Simulation summary

According to DFT-r2SCAN, Fr2LiPd3F12 [R-3m] has an electron effective mass m* of 2.20 m_e. According to r2SCAN shifted to the HSE06 gap, trigonal CaCuMgF6 [P-31c, #163] has a lowest photon energy with direct absorption coefficient α_dir ≥ 1 μm⁻¹ of 4.50 eV, a theoretical offset of the absorption onset above the band gap of 0.05 eV, a lowest photon energy with direct absorption coefficient α_dir ≥ 10 μm⁻¹ of 7.75 eV, a direct absorption coefficient at 589 nm of 0.00 per μm and a limiting efficiency of a 0.5-micrometre-thick solar cell based on the direct absorption spectrum of 0.0 %. According to DFT-r2SCAN, tetragonal V5Cr4 [I4/mmm, #139] has a first-neighbor distance r(V–Cr) of 2.50 Å. According to r2SCAN+rVV10, orthorhombic LiSc2Te3 [Immm, #71] has a real relative permittivity (n² − k²) at 633 nm of 9.3 and an imaginary relative permittivity (2nk) at 633 nm of 2.7. At the r2SCAN+rVV10 level, tetragonal Li2TlI2Br [P-4m2, #115] shows a formation enthalpy of -1.25 eV/atom. According to r2SCAN+U+rVV10, RbMgVCl6 [C2] has a Bader volume averaged over Rb sites of 28.5 Å3, a Bader volume averaged over Mg sites of 5.4 Å3, a Bader volume averaged over V sites of 9.3 Å3 and a Bader volume averaged over Cl sites of 31.5 Å3. At the DFT-r2SCAN level, ruthenium-99 Mössbauer spectra of hexagonal La2Ru12Si7 [P-6, #174] shows a mean isomer shift δ with respect to metallic ruthenium of -0.29 mm/s. At the DFT-r2SCAN level, tetragonal Cs3ZnF5 [I4/mcm, #140] shows a per-atom electron population of the occupied Cs(5p) states of 5.9, a normalized first moment of the occupied Cs 5p projected density of states about the VBM of -5.63 eV, a per-atom electron population of the occupied Zn(3d) states of 9.9, a normalized first moment of the occupied Zn 3d projected density of states about the VBM of -3.39 eV, a per-atom electron population of the occupied F(2p) states of 5.8 and a normalized first moment of the occupied F 2p projected density of states about the VBM of -1.76 eV. At the DFT-r2SCAN level, orthorhombic ScMg2Sn3 [Cmmm, #65] shows a Sc 3d partial density of states at the Fermi level per eV per Sc atom of 0.76, a Sn 5s partial density of states at the Fermi level per eV per Sn atom of 0.080 and a Sn 5p partial density of states at the Fermi level per eV per Sn atom of 0.36. According to DFT-r2SCAN, orthorhombic Ba2InGaO5 [Cmc21, #36] has a me* along a of 0.31 m_e, an electron effective mass me* along the b direction of 0.38 m_e and an electron effective mass along c of 0.45 m_e. At the r2SCAN+rVV10 level, monoclinic Ba2Te3O8 [C2/c, #15] shows an energy above the hull (EAH) of 96 meV atom⁻¹, an atomisation energy per atom of 4.52 eV/atom, a ρ of 4.14 g/cm3 and a formation energy with SOC of -1.831 eV/atom. According to DFT-r2SCAN, monoclinic Ce2MnO2S2 [C2/m, #12] has a hole effective mass mh* at 19° to the [101] axis of 20 m_e. According to r2SCAN+rVV10 shifted to the HSE06 gap, tetragonal Tl2CdBr2F2 [I4/mmm, #139] has a lowest photon energy with direct absorption coefficient α_dir ≥ 1 μm⁻¹ of 4.03 eV, a theoretical offset of the absorption onset above the band gap of 1.07 eV, a lowest photon energy with direct absorption coefficient α_dir ≥ 10 μm⁻¹ of 4.33 eV, a direct absorption coefficient at 589 nm of 0.00 per μm and a limiting efficiency of a 0.5-micrometre-thick solar cell based on the direct absorption spectrum of 0.0 %. According to DFT-r2SCAN, monoclinic Ti6CO3N2 [C2/m, #12] has an elastic constant C46 of -5.6 GPa. According to DFT-r2SCAN, hexagonal Ba3Zn5 [P63/mmc, #194] has a Ba 5d partial density of states at the Fermi level per eV per Ba atom of 0.98 and a Zn 3d partial density of states at the Fermi level per eV per Zn atom of 0.007. According to DFT-r2SCAN, tetragonal LaRhPtSn2 [P4/nmm, #129] has a plasma energy ħω_p of 3.61 eV, an RMS Fermi velocity of 5.02 ×10⁵ m/s, a product of electrical resistivity ρ and carrier mean free path λ of 19.6 ×10⁻¹⁶ Ω m², a plasma frequency along the direction where it is lowest of 1.84 eV, a ħω_p (max) of 4.23 eV and a resistivity × MFP along the best axis of 14.3 ×10⁻¹⁶ Ω m².